Simulation summary

Calculations on Tl2GeO3 (Cmc21) with HSE06 hybrid DFT yield a calculated minimum direct band gap of 3.57 eV.